According to HSE, neutral O at an interstitial site (O_i) in Hf6NbC7 (space group R-3m, No. 166) (cell size N_atoms = 42) has an electronic DOS in a window of about ±0.4 eV centered on the Fermi energy of 0.144 states/eV per atom. According to HSE12, Mg on the Hf site (Mg_Hf) in CdI2-type hafnium(IV) telluride (25% Mg-doped) has an electronic DOS in a window of about ±0.4 eV centered on the Fermi energy of 0.377 states/eV per atom. At the LDA level, Sr2AgGeSi2 (space group Fmmm, No. 69) shows an electronic DOS in a window of about ±0.4 eV centered on the Fermi energy of 0.254 states/eV per atom. At the GGA-PBEsol level, a neutral Pt-on-Al antisite (11-fold site) in Co2PtCu4Al3 (space group P3m1) (30-atom cell) shows an electronic DOS in a window of about ±0.4 eV centered on the Fermi energy of 0.816 states/eV per atom, a degree of spin polarisation around E_F of -33.75 %, a total spin magnetic moment of the cell of 4.097 Bohr magnetons and a largest single-site spin moment (m_max) of 1.167 Bohr magnetons. At the HSE level, UCo2Si2 (space group Fmmm, No. 69) shows an electronic DOS in a window of about ±0.4 eV centered on the Fermi energy of 0.354 states/eV per atom and a largest single-site spin moment (m_max) of 1.952 Bohr magnetons. At the MS2 level, Nb substituting for Al in A15 Mo3Al (space group Pm-3n) (25% Nb) (remark: doubtful: differences from other cells or methods may come from unequal k-meshes, smearings or other settings) shows an electronic DOS in a window of about ±0.4 eV centered on the Fermi energy of 0.547 states/eV per atom. According to BEEF-vdW, Ti3In (space group Fm-3m, No. 225) has an electronic DOS in a window of about ±0.4 eV centered on the Fermi energy of 1.299 states/eV per atom, a degree of spin polarisation around E_F of -12.37 % and a largest single-site spin moment (m_max) of 1.076 Bohr magnetons. According to LDA, ScTaC2 (space group Pmmn, No. 59) has an electronic DOS in a window of about ±0.4 eV centered on the Fermi energy of 0.161 states/eV per atom. According to GGA-PBEsol, Ti on the Ta site (Ti_Ta) in TaWMoP3 (space group R3, No. 146) (1 out of 4) has an electronic DOS in a window of about ±0.4 eV centered on the Fermi energy of 0.448 states/eV per atom. According to HISS, O on the S site (O_S) in tantalum disulphide (space group R-3m, No. 166) (5.56% O-doped) (remark: doubtful: a reported test of magnetic order or of stability may not show what is said of it) has an electronic DOS in a window of about ±0.4 eV centered on the Fermi energy of 0.263 states/eV per atom. According to r²SCAN+D3(BJ)-ATM+SOC, Si substituting for Ge in Zr5Ge3 (space group P63/mcm) (1 in 12) has an electronic DOS in a window of about ±0.4 eV centered on the Fermi energy of 0.496 states/eV per atom. At the HSE level, a neutral Bi-on-Ni antisite defect (Bi_Ni) in Ni3In2Bi (space group P-6m2, No. 187) (cell size N_atoms = 36) shows an electronic DOS in a window of about ±0.4 eV centered on the Fermi energy of 0.355 states/eV per atom.